We ran r²SCAN+D4 on Mg2SiTe4 (space group I-42m) (remark: doubtful) and found that its hole eff. mass (directional harmonic avg.) is 0.938 m_e.